We ran HSE06 on r²SCAN geometries on a Ga atom (bonded to 4 O; 3.18 Å from the defect) at an O vacancy holding two H (charge +2; as one H on metal and a hydroxyl; the missing O was bonded to 2 In, 1 Ga and 1 Zn; nearest metals Ga at 1.9 Å, In at 2.2 Å, In at 2.6 Å, Zn at 2.6 Å and Zn at 3.5 Å) in InGaZnO4 in a low-density amorphous state at 4.75 g/cm³ (remark: such values missed their lab check; a learned potential made the glass) and found that its quadrupole coupling C_Q of ⁷¹Ga is -16.7 MHz.